* amorphous phase of InGaZnO4 (270 K/ps quench), O atom (bonded to 2 In, 1 Ga and 1 Zn; 2.61 Å from the defect) at an O vacancy (charge +2; the missing O was bonded to 3 In and 1 Ga; nearest metals In at 2.2 Å, In at 2.3 Å, Ga at 2.3 Å, In at 2.7 Å and In at 3.4 Å): DFT-r2SCAN (remark: not checked against measurements; a learned potential made the glass; the structure isn't a minimum in HSE06; without the cell's charged background, about 0.2 eV higher per unit of positive charge; with the core hole its sign may differ) initial-state O 1s binding energy relative to the average for oxygen in the defect-free film 0.88 eV, initial-state O 1s core-level binding energy shift relative to the same atom in the defect-free structure 0.52 eV
* amorphous In-Ga-Zn-O (In:Ga:Zn = 3:1:2), O atom (bonded to 1 In, 1 Ga and 1 Zn; 3.56 Å from the defect) at interstitial H (charge +1; as a hydroxyl; nearest metals Zn at 2.3 Å, Ga at 2.4 Å, Zn at 2.7 Å, In at 2.8 Å and Ga at 2.9 Å): DFT-r2SCAN (remark: not checked against measurements; a learned potential made the glass; without the cell's charged background, about 0.2 eV higher per unit of positive charge; with the core hole its sign may differ) initial-state O 1s binding energy relative to the average for oxygen in the defect-free film -0.01 eV, initial-state O 1s core-level binding energy shift relative to the same atom in the defect-free structure 0.30 eV
* amorphous In-Ga-Zn-O (In:Ga:Zn = 4:2:3), O atom (bonded to 2 In and 1 Zn; 3.38 Å from the defect) at an O vacancy holding one H (charge -1; as H on metal; the missing O was bonded to 3 In; nearest metals In at 1.4 Å, In at 2.1 Å, In at 2.3 Å, Zn at 2.9 Å and Zn at 3.3 Å): DFT-r2SCAN (remark: not checked against measurements; a learned potential made the glass; it may ionize in a larger cell; metals trap two of the electrons, and in HSE06 such forms are almost never as stable as charge +1; without the cell's charged background, about 0.2 eV higher per unit of positive charge; with the core hole its sign may differ) initial-state O 1s binding energy relative to the average for oxygen in the defect-free film -0.34 eV, initial-state O 1s core-level binding energy shift relative to the same atom in the defect-free structure 0.00 eV
* amorphous In-Ga-Zn-O (In:Ga:Zn = 2:1:1), O atom (bonded to 2 In and 1 Ga; 3.86 Å from the defect) at interstitial H (charge +1; as a hydroxyl; nearest metals In at 2.4 Å, In at 2.5 Å, Ga at 2.6 Å, In at 2.8 Å and In at 3.0 Å): DFT-r2SCAN (remark: not checked against measurements; a learned potential made the glass; without the cell's charged background, about 0.2 eV higher per unit of positive charge; with the core hole its sign may differ) initial-state O 1s binding energy relative to the average for oxygen in the defect-free film 0.12 eV, initial-state O 1s core-level binding energy shift relative to the same atom in the defect-free structure 0.13 eV
* amorphous In-Ga-Zn-O (In:Ga:Zn = 1:3:2), O atom (bonded to 2 In and 2 Ga; 3.92 Å from the defect) at an O vacancy (charge 0; the missing O was bonded to 1 In, 1 Ga and 1 Zn; nearest metals Zn at 1.5 Å, Ga at 1.6 Å, In at 2.5 Å, Ga at 3.1 Å and Ga at 3.1 Å): DFT-r2SCAN (remark: not checked against measurements; a learned potential made the glass; with the core hole its sign may differ) initial-state O 1s binding energy relative to the average for oxygen in the defect-free film 0.40 eV, initial-state O 1s core-level binding energy shift relative to the same atom in the defect-free structure -0.02 eV
* amorphous Ga-Zn oxide (Ga:Zn = 1:5), O atom (bonded to 1 Ga and 2 Zn; to 4 Zn without the defect; 2.62 Å from the defect) at an O vacancy holding one H (charge +1; as H on metal; the missing O was bonded to 2 Ga and 1 Zn; nearest metals Ga at 1.7 Å, Zn at 1.8 Å, Ga at 3.0 Å, Zn at 3.5 Å and Zn at 3.5 Å): DFT-r2SCAN (remark: not checked against measurements; a learned potential made the glass; includes a lasting rearrangement of the glass; without the cell's charged background, about 0.2 eV higher per unit of positive charge; with the core hole its sign may differ) initial-state O 1s binding energy relative to the average for oxygen in the defect-free film -0.31 eV, initial-state O 1s core-level binding energy shift relative to the same atom in the defect-free structure -0.08 eV
* a-In-Zn-O (cation ratio In:Zn = 2:1), O atom (bonded to 1 In and 2 Zn; 1.71 Å from the defect) at interstitial H (charge -1; as a hydroxyl; nearest metals In at 2.6 Å, Zn at 2.7 Å, In at 2.7 Å, In at 2.7 Å and Zn at 2.8 Å): DFT-r2SCAN (remark: not checked against measurements; a learned potential made the glass; it may ionize in a larger cell; metals trap two of the electrons, and in HSE06 such forms are almost never as stable as charge +1; without the cell's charged background, about 0.2 eV higher per unit of positive charge; with the core hole its sign may differ) initial-state O 1s binding energy relative to the average for oxygen in the defect-free film -0.29 eV, initial-state O 1s core-level binding energy shift relative to the same atom in the defect-free structure 0.12 eV
* amorphous Ga2O3, O atom (bonded to 3 Ga; 2.89 Å from the defect) at interstitial H (charge -1; as H on metal; nearest metals Ga at 1.7 Å, Ga at 1.8 Å, Ga at 2.6 Å, Ga at 3.2 Å and Ga at 3.4 Å): DFT-r2SCAN (remark: not checked against measurements; a learned potential made the glass; usually not the lowest form at this charge; without the cell's charged background, about 0.2 eV higher per unit of positive charge; with the core hole its sign may differ) initial-state O 1s binding energy relative to the average for oxygen in the defect-free film -0.65 eV, initial-state O 1s core-level binding energy shift relative to the same atom in the defect-free structure -0.18 eV
* a-In-Ga-O (cation ratio In:Ga = 1:2), O atom (bonded to 1 In and 2 Ga; 3.18 Å from the defect) at an O vacancy holding one H (charge +1; as H on metal; the missing O was bonded to 4 In; nearest metals In at 2.1 Å, In at 2.2 Å, In at 2.3 Å, Ga at 3.3 Å and In at 3.6 Å): DFT-r2SCAN (remark: not checked against measurements; a learned potential made the glass; without the cell's charged background, about 0.2 eV higher per unit of positive charge; with the core hole its sign may differ) initial-state O 1s binding energy relative to the average for oxygen in the defect-free film 0.80 eV, initial-state O 1s core-level binding energy shift relative to the same atom in the defect-free structure 0.18 eV
* a-In-Zn-O (cation ratio In:Zn = 1:5), O atom (neighbours Zn at 1.97 Å (which has 4 O), Zn at 1.98 Å (5 O), Zn at 2.07 Å (4 O), In at 2.16 Å (5 O); 2.86 Å from the defect) at an O vacancy (charge +2; the missing O was bonded to 2 In and 2 Zn; nearest metals In at 1.8 Å, Zn at 2.2 Å, Zn at 2.5 Å, In at 2.9 Å and Zn at 3.2 Å): DFT-r2SCAN (remark: not checked against measurements; a learned potential made the glass; without the cell's charged background, about 0.2 eV higher per unit of positive charge; with the core hole its sign may differ) initial-state O 1s binding energy relative to the average for oxygen in the defect-free film -0.06 eV, initial-state O 1s core-level binding energy shift relative to the same atom in the defect-free structure 0.39 eV
* a-Ga-Zn-O (cation ratio Ga:Zn = 2:1), O atom (neighbours Ga at 1.79 Å (which has 4 O), Ga at 1.98 Å (5 O), Ga at 1.98 Å (5 O); 2.69 Å from the defect) at interstitial H (charge -1; as H on metal; nearest metals Ga at 1.7 Å, Ga at 1.8 Å, Ga at 3.2 Å, Ga at 3.3 Å and Ga at 3.6 Å): DFT-r2SCAN (remark: not checked against measurements; a learned potential made the glass; usually not the lowest form at this charge; includes a lasting rearrangement of the glass; without the cell's charged background, about 0.2 eV higher per unit of positive charge; with the core hole its sign may differ) initial-state O 1s binding energy relative to the average for oxygen in the defect-free film 0.11 eV, initial-state O 1s core-level binding energy shift relative to the same atom in the defect-free structure -0.82 eV